Calculated properties

Compound; Space group; System; Theory; Remark; Result
CrMoN₂; #194; biaxially strained by +3.6% in the (0001) plane; optB88-vdW; -; "density of states within about 0.2 eV of the Fermi level 0.733 states/eV per atom; energy relative to the unstrained cell 42.03 meV/atom; mean in-plane stress, positive in tension 20.02 GPa"
AgGaSeTe; #156; -; PBEsol+D3(BJ); -; density of states within about 0.2 eV of the Fermi level 0.426 states/eV per atom
CoB; #62; -; DFT-LDA; doubtful; density of states within about 0.2 eV of the Fermi level 0.193 states/eV per atom
Au₆CSi₂; #189; pressure: 8 GPa; GGA-PBEsol; -; density of states within about 0.2 eV of the Fermi level 0.392 states/eV per atom